Simulation summary

Ti5Co4Ag intermetallic (P4/mmm), +1.5% uniaxial strain along [110], other dimensions held by r²SCAN → density of states within about 0.2 eV of the Fermi level 0.618 states/eV per atom, spin polarisation near the Fermi level 56.70 %, largest spin moment on one atom 1.270 μB
CuGe4Se3Te2 (I4mm), at 2 GPa by LDA → density of states within about 0.2 eV of the Fermi level 0.408 states/eV per atom
MnFe2Ni (P4/mmm), -0.8% biaxial strain in the (001) plane by PBEsol (remark: doubtful) → density of states within about 0.2 eV of the Fermi level 1.073 states/eV per atom, mean Fermi velocity 3.115 10⁵ m/s, spin polarisation near the Fermi level 6.87 %, largest spin moment on one atom 1.781 μB, energy relative to the unstrained cell 1.274 meV/atom, mean in-plane stress, positive in tension -2.728 GPa
CdCu4O5 (cadmium copper oxide) (I4/mmm) by PBEsol → density of states within about 0.2 eV of the Fermi level 0.581 states/eV per atom
Cd3GeTe4 (Pm-3m) by HSE06 → density of states within about 0.2 eV of the Fermi level 0.245 states/eV per atom, shear modulus (Hill average) 25.54 GPa, Young's modulus (Hill average) 66.10 GPa, elastic constant C11 95.00 GPa, elastic constant C12 32.61 GPa, elastic constant C44 22.34 GPa
InGeBi (Cm) by HSE06 → density of states within about 0.2 eV of the Fermi level 0.382 states/eV per atom
CrRh3 intermetallic (Pm-3m), +2.4% uniaxial strain along [111] by LAK → density of states within about 0.2 eV of the Fermi level 1.004 states/eV per atom, mean Fermi velocity 4.978 10⁵ m/s, spin polarisation near the Fermi level 23.48 %, largest spin moment on one atom 3.065 μB
CoIrAl2 intermetallic (I4/mmm), on the lattice of CoNiAl2 by revTPSS → density of states within about 0.2 eV of the Fermi level 0.353 states/eV per atom
Nb5VCoCu intermetallic (Pmm2) by r²SCAN → density of states within about 0.2 eV of the Fermi level 0.938 states/eV per atom
Mn2Fe3Pt2Ni3 intermetallic (P4/mmm) by r²SCAN (remark: not the ground state) → density of states within about 0.2 eV of the Fermi level 0.588 states/eV per atom, spin polarisation near the Fermi level -49.81 %, largest spin moment on one atom 3.733 μB
Hf4Ni3 (P6/mmm) by r²SCAN+rVV10 → density of states within about 0.2 eV of the Fermi level 0.721 states/eV per atom
AlB2-type TaB2 (P6/mmm), +3.6% uniaxial strain along [11-20] by optB88-vdW → density of states within about 0.2 eV of the Fermi level 0.345 states/eV per atom, mean Fermi velocity 8.353 10⁵ m/s, energy relative to the unstrained cell 16.23 meV/atom, uniaxial stress, positive in tension 14.53 GPa